Computed values

Calculations on lithium incorporated on the bismuth sublattice (LiBi) (site 2 of 2) in bismuth tantalate (BiTaO4) (P-1) (substituted fraction x = 1/4) with revTPSS (remark: doubtful: it includes the strain energy of another functional's geometry) yield a substitution energy of 1.9 eV.
With MACE-MPA-0+D3(BJ) (machine-learned potential), we obtain for iodine incorporated on the tellurium sublattice (ITe) in AgHg2InTe4 (I-42m) (substituted fraction x = 1/16) a substitution energy of -0.3 eV.
Calculations on Os substituting for Ru in B20 RuGe (P213) (1 in 16) with hybrid DFT (HSE06) (remark: doubtful: it includes the strain energy of another functional's geometry) yield a substitution energy of 0.8 eV.
Calculations on gold incorporated on the mercury sublattice (AuHg) in K2HgSiTe4 (I-42m) (substituted fraction x = 1/4) with rev-vdW-DF2 (remark: doubtful: it includes the strain energy of another functional's geometry) yield a substitution energy of 0.9 eV.